First-principles data

Crystal	Space group	Case	Functional	Remark	Formation enthalpy [eV]
Mg2Pt3Si	R-3m	neutral Pt-on-Mg antisite, 24-atom cell, from the pure elements	vdW-DF3-opt2	-	1.23
Zn7S2Te5	R3m, No. 160	neutral point defect Te_Zn (site 7 of 7), 42-site supercell, all Δμ = 0 relative to the elemental phases	BEEF-vdW	doubtful: it includes the strain energy of another functional's geometry	2.27
GaBNP	Pmc21, No. 26	neutral point defect v_N, 32-site supercell, all Δμ = 0 relative to the elemental phases	hybrid DFT (HSE06)	doubtful: it includes the strain energy of another functional's geometry	2.87
AlGa5P2As4	Pmm2, No. 25	neutral point defect v_P (site 1 of 2), 24-site supercell, all Δμ = 0 relative to the elemental phases	DFT (LDA)	doubtful: it includes the strain energy of another functional's geometry	3.12
HfBaAs2	P63/mmc, No. 194	neutral point defect Hf_i, 32-site supercell, all Δμ = 0 relative to the elemental phases	r2SCAN+D3(BJ)+SOC	doubtful: it includes the strain energy of another functional's geometry	1.85
Al4RuTaTi2	Pmm2, No. 25	neutral point defect Ti_Ta, 32-site supercell, all Δμ = 0 relative to the elemental phases	PET-OMAD-S (machine-learned potential)	-	-0.42
Fe8Nb3Y	P3m1, No. 156	neutral point defect v_Nb (next to 12 Fe, 1 Nb and 3 Y), 36-site supercell, all Δμ = 0 relative to the elemental phases	MACE-MPA-0 (machine-learned potential)	-	0.85
AlIn2As3	P21, No. 4	neutral point defect As_i, 48-site supercell, all Δμ = 0 relative to the elemental phases	PET-OMat-S (machine-learned potential)	-	2.35